Task: estimate the r2SCAN on HSE06 geometries result for Te on O's site in bixbyite In2O3 in Ia-3 (charge +1, spin 1/2, about C1 symmetry, nucleus: In with 6 O at 2.16 to 2.21 Å, 5.2 Å from the atom with the most spin) (remark: this charge is never the stable one; the isotropic part lacks core polarization).
Answer: ¹¹⁵In isotropic hyperfine constant 60.5 MHz and ¹¹⁵In anisotropic HF coupling A_aniso (A∥ = A_iso + 2A_aniso) 1.53 MHz